With r2SCAN, we obtain for Hf₂TaNbC₂N₂ (space group No. 160) (1 + 1 superlattice) a density of electronic states g(E) within roughly 0.4 eV on either side of the Fermi level of 0.297 states/eV per atom.
With PBE, we obtain for Cu3Te2 (space group P4mm) a density of electronic states g(E) within roughly 0.4 eV on either side of the Fermi level of 0.428 states/eV per atom.
Calculations on ordered W₀.₅Mo₀.₅Ru₃ (space group No. 187) with LDA yield a density of electronic states g(E) within roughly 0.4 eV on either side of the Fermi level of 0.978 states/eV per atom.
Calculations on La₂CF (space group No. 166) with r2SCAN yield a density of electronic states g(E) within roughly 0.4 eV on either side of the Fermi level of 0.306 states/eV per atom.
With PBE+D3(BJ), we obtain for SnPtSSeTe₂ (space group No. 156) (2 + 2 superlattice) a density of electronic states g(E) within roughly 0.4 eV on either side of the Fermi level of 0.388 states/eV per atom.
Calculations on TaSnC₂ (space group No. 156) (2 + 2 superlattice) with WC yield a density of electronic states g(E) within roughly 0.4 eV on either side of the Fermi level of 0.238 states/eV per atom.
Calculations on Ti₄Al₂BiSb (space group No. 25) (2 + 2 superlattice) with LDA yield a density of electronic states g(E) within roughly 0.4 eV on either side of the Fermi level of 0.772 states/eV per atom.
Calculations on Ir₄NiCu₃ (space group No. 3) with r2SCAN yield a density of electronic states g(E) within roughly 0.4 eV on either side of the Fermi level of 1.054 states/eV per atom.